Computed values

According to r2SCAN, orthorhombic RbMoSbO₆ (Ima2, No. 46) has a net magnetic moment μ of 0.00 μB/atom.
At the HSE06 level, monoclinic Mg₄ZnO₅ (C2/c, No. 15) shows a theoretical energy gap of 5.11 eV.
At the r2SCAN level, Ba2Gd2Co6B6Br (Amm2) (remark: with most of the surface rearranged) shows an elongation ratio of the Wulff shape of 1.01, an ECS flatness of 8.62, a proportion of the equilibrium particle surface occupied by the dominant facet type of 81 %, an average surface energy γ_avg of the Wulff particle of 0.43 J m-2 and a sphericity of the equilibrium crystal shape of 0.48.
According to r2SCAN, Ni6IrCu (P4/nmm) has a heat of formation of 0.03 eV/atom.
According to r2SCAN, YIrSe3 (Pnma) has a ρ_calc of 8.18 g/cm^3, an energy above the convex hull of competing phases of 73 meV atom⁻¹ and a cohesive energy (E_coh) of 4.98 eV/atom.
According to r2SCAN, the (114) surface of Pt3Sb (I4/mmm) has a workfunction of 5.12 eV.
According to r2SCAN+U, monoclinic IrVO₄ (P2₁, No. 4) has a net magnetic moment μ of 0.00 μB/atom.
According to r2SCAN, monoclinic Bi₃AsO₆ (C2/c, No. 15) has a heat of formation of -1.28 eV/atom.
At the HSE06 level, monoclinic zinc molybdate (P2/c, No. 13) shows a heat of formation of -1.79 eV/atom. When ZnMoO4 (P-1) is measured, the formation enthalpy is -1139.7 kJ/mol.
According to PBEsol, AgAsS2 (P-1) has a ρ_calc of 4.74 g/cm^3 and an energy above the convex hull of competing phases of 31 meV atom⁻¹. Measurements on AgAsS2 (smithite, C2/c) find a density of 4.88 g/cm³.
At the r2SCAN level, a (1 0 0) slab of monoclinic Pr₂Tm₃Ru₂ (C2/c, No. 15) shows a workfunction of 2.68 eV.
According to r2SCAN+U, orthorhombic NiVO₄ (Cmcm, No. 63) has a heat of formation of -1.69 eV/atom.
At the r2SCAN level, tetragonal KPtGa₆ (P4/mmm, No. 123) (face: (1 0 0)) shows a minimum surface energy among terminations of the (100) plane of 0.55 J m-2.
According to HSE06, monoclinic SnSi₂O₆ (C2/c, No. 15) has a theoretical direct gap E_g^dir of 5.07 eV, a theoretical E_g^SOC of 4.98 eV, a ρ_calc of 3.97 g/cm^3 and an energy above the convex hull of competing phases of 88 meV atom⁻¹.
At the r2SCAN level, a (0 1 0) slab of orthorhombic Pa₄N₅Te₃ (Cmcm, No. 63) shows a surface energy γ of 0.03 J m-2.
At the r2SCAN level, BeGaAsTe (R3m) shows a ρ_calc of 5.14 g/cm^3, an energy above the convex hull of competing phases of 13 meV atom⁻¹ and a cohesive energy (E_coh) of 3.39 eV/atom.
According to r2SCAN+rVV10, the (101) surface of MgBeSe2 (I-42d) has a surface energy γ of 0.77 J m-2.
According to r2SCAN+rVV10, averaged at 300 K, cubic tetracalcium trialuminate (I4̄3m, No. 217) (remark: or more) has an average hole effective mass of 50.00 m₀.
According to r2SCAN+rVV10, trigonal copper monotelluride (P3̄m1, No. 164) has a ρ_calc of 6.76 g/cm^3, an energy above the convex hull of competing phases of 8 meV atom⁻¹, a cohesive energy (E_coh) of 3.38 eV/atom and a density of states at the Fermi energy of 0.52 per eV per atom. When CuTe (Pmmn) is measured, the cohesive energy is 578 kJ/mol (heats of formation). When CuTe (vulcanite, Pmmn) is measured, the density is 7.1 g/cm³ (calculated from X-ray cell).
At the r2SCAN level, a (0 1 1) slab of triclinic Cu₁₄Hg₃Si₇Se₂₄ (P1, No. 1) (remark: perhaps lowered by a distortion) shows a surface energy γ of 0.30 J m-2.
According to r2SCAN+U, orthorhombic LiCrVO₄ (Imma, No. 74) has a heat of formation of -2.44 eV/atom.
According to HSEsol, tetragonal RbPb₂₆Se₂₆F (I4mm, No. 107) has a V/N of 28.4 Å^3/atom.
At the a search for surface states (r2SCAN) level, rhombohedral Mg₄CdO₅ (R3̄m, No. 166) shows a theoretical E_g(surface, semilocal) of 2.76 eV.
At the r2SCAN level, trigonal Li₁₂Ag₃₆Po₅Te₂ (P3̄, No. 147) shows a V/N of 20.9 Å^3/atom.
At the r2SCAN level, a (1 0 0) slab of cubic YCu₇O₁₂ (Im3̄, No. 204) shows a valence band maximum below the vacuum level of 6.51 eV.
At the r2SCAN+rVV10 level, tetragonal RhBi₂ (I4/mmm, No. 139) shows a net magnetic moment μ of 0.00 μB/atom.
According to r2SCAN, Ca3CdS4 (Pm-3m) has a ρ_calc of 3.34 g/cm^3, an energy above the convex hull of competing phases of 38 meV atom⁻¹ and a cohesive energy (E_coh) of 4.40 eV/atom.
At the r2SCAN level, trigonal Ti₂CdN (P3̄m1, No. 164) shows a net magnetic moment μ of 0.00 μB/atom.
According to r2SCAN+U, monoclinic Tl₂Ba₅Mn₅(SO₄)₁₂ (P2, No. 3) has a ρ_calc of 4.05 g/cm^3 and an energy above the convex hull of competing phases of 25 meV atom⁻¹.
At the r2SCAN level, a (101̄0) slab of hexagonal zirconium tribromide (P6₃/mcm, No. 193) (remark: on (10−10), nearest to Br and Zr) shows an energy barrier for H₂O dissociation from the molecularly adsorbed state (r²SCAN) of 0.86 eV, a r²SCAN barrier height E_b for dissociative chemisorption of gaseous H₂O of 0.74 eV, an E_ads(dissociated H₂O, adjacent fragments, r2SCAN) of -0.06 eV and a r2SCAN saddle-point energy for H₂O dissociation of 0.74 eV.
At the TASK level, CaLaMgTaO6 (Pc) shows a theoretical E_g,dir^TASK − E_g,fund^TASK of 0.02 eV.
According to r2SCAN, orthorhombic K₃IrO₅ (Immm, No. 71) has a ρ_calc of 4.51 g/cm^3, an energy above the convex hull of competing phases of 55 meV atom⁻¹ and a cohesive energy (E_coh) of 3.92 eV/atom.